Computed values

According to r2SCAN meta-GGA, a neutral chlorine vacancy in Cl6 Fe1 Fr2 Na1 in Fm-3m (30-atom cell) has a total magnetization of the cell of 14 Bohr magnetons and a maximum spin magnetic moment on a single atom of 4.003 Bohr magnetons.
At the HISS level, a neutral magnesium vacancy (next to 7 Ag and 1 Au) in Ag2 Au1 Mg3 in P-3m1 (36-atom cell) shows an electronic density of states near the Fermi level (within about 0.4 eV) of 0.239 states/eV per atom.
According to HSE06 hybrid DFT, the (010) surface plane of Cr1 Ir5 in Cmmm (22.7 Å film) (remark: doubtful: it includes the strain energy of another functional's geometry) has a surface energy of 3.17 J/m2.
According to AM05, the (10-10) surface plane of Cu4 Ga1 Pt1 in P-3m1 (3.6 Å film) has an electronic density of states near the Fermi level (within about 0.2 eV) of 0.459 states/eV per atom.
At the r2SCAN meta-GGA level, Bi2 Mg10 Ni1 Rh7 in I4/mmm (far pair) (remark: doubtful) shows a pair association energy (negative favors association) of 0.000 eV.
At the r2SCAN meta-GGA level, the (110) surface of Al in I4/mmm (4.0 Å film) (remark: doubtful: it includes the strain energy of another functional's geometry) shows a surface energy of 1.16 J/m2. When Al (Fm-3m) is measured, the mean surface energy is 0.98 J/m² (solid-vapor surface).
According to r2SCAN meta-GGA, the (010) surface plane of Bi1 In1 Sn3 in P2₁/m (6.0 Å film) (remark: doubtful: it includes the strain energy of another functional's geometry) has a surface energy of 0.33 J/m2.
At the GGA-PBEsol level, V1 W1 in Fd-3m shows a volume of 14.3 Å3/atom.
At the HISS level, the (110) surface plane of Ga1 Ir2 Zn1 in P4/mmm (6.4 Å film) shows a WF of 4.93 eV.
According to r2SCAN meta-GGA, the (001) surface plane of Ni13 V2 in P-1 (12.3 Å film) has a calculated E_gap of 0.00 eV.
According to r2SCAN meta-GGA, a sheet of Hf2Ti2VSe10 has a WF of 5.63 eV.
At the r²SCAN+D4 level, O6 Ra1 Sb2 in P-31m shows a calculated Eg (direct) of 3.748 eV.